first intermediate in the aqueous cleavage of the Si-N bond of Si(NH2)(OH)2-NHSiH3 (a cluster model of silicon nitride) by HF with HCl, 3 further explicit waters, etchant at 1 mol/L, its parts already together, associative path; at this point: adduct
functional: B3LYP-D4/C-PCM
Si-N distance (bond to the leaving group): 1.723 Å
Si-F distance (new bond): 1.706 Å
angle between the new bond and the bond to the leaving group: 91 degrees

TS1 for Si-N cleavage of Si(CH$_{3}$)$_{2}$(NH$_{2}$)-NHSiH$_{3}$ (SiCN cluster model) by H$_{3}$PO$_{4}$ + H$_{3}$O⁺ in aqueous solution, 3 further explicit waters, etchant at 1 mol/L, its parts already together, associative path; at this point: Si-O forms
functional: B3LYP-D4/C-PCM
remark: the vibrations don't confirm a saddle
Si-N distance (bond to the leaving group): 1.732 Å
magnitude of the imaginary frequency: 20 cm-1
Si-O distance (forming bond): 2.922 Å
angle between the forming bond and the bond to the leaving group: 74 degrees

fourth intermediate in the aqueous cleavage of the Si-N bond of Si(NH2)2-NH in the ring Si(NH2)2NH(SiH2NH)3 (a cluster model of silicon nitride) by HF with H3O⁺, 3 further explicit waters, etchant at 1 mol/L, its parts already together, associative path; at this point: adduct
functional: B3LYP-D4/C-PCM
Si-N distance (bond to the leaving group): 1.950 Å

third transition state in the aqueous cleavage of the Si-N bond of Si(NHSiH3)F2-NHSiH3 (a cluster model of silicon nitride) by HO2⁻ (keeping its O-O bond), 3 further explicit waters, etchant at 1 mol/L, associative path; at this point: Si-N breaks
functional: B3LYP-D4/C-PCM
Si-N distance (bond to the leaving group): 2.476 Å
magnitude of the imaginary frequency: 150 cm-1

the second transition state in the aqueous cleavage of the Si-N bond of SiF3-NHSi(NH2)3 (a cluster model of silicon nitride) by F⁻, 3 further explicit waters, etchant at 1 mol/L, associative path; at this point: Si-O forms
functional: B3LYP-D4/C-PCM
Si-N distance (bond to the leaving group): 1.771 Å
magnitude of the imaginary frequency: 98 cm-1
Si-O distance (forming bond): 2.589 Å
angle between the forming bond and the bond to the leaving group: 82 degrees

aqueous NH$_{3}$ + Si(NH$_{2}$)$_{3}$-NH$_{2}$ (nitride cluster model), fourth transition state of Si-N bond cleavage, 3 further explicit waters, etchant at 1 mol/L, associative path; at this point: Si-N breaks
functional: B3LYP-D4/C-PCM
Si-N distance (bond to the leaving group): 2.491 Å
magnitude of the imaginary frequency: 139 cm-1

second transition state for cleavage of the Si–N bond in the SiCN cluster model SiF$_{3}$-NHSi(CH$_{3}$)$_{3}$ by HF$_{2}$⁻ in water, 3 further explicit waters, etchant at 1 mol/L, associative path; at this point: 2 H transfers
functional: B3LYP-D4/C-PCM
Si-N distance (bond to the leaving group): 1.770 Å
magnitude of the imaginary frequency: 898 cm-1

fifth transition state in the aqueous cleavage of the Si-N bond of Si(NH2)2(OH)-NHSiH3 (a cluster model of silicon nitride) by HF, 6 further explicit waters, etchant at 1 mol/L, associative path; at this point: H transfer
functional: B3LYP-D4/C-PCM
Si-N distance (bond to the leaving group): 1.903 Å
magnitude of the imaginary frequency: 840 cm-1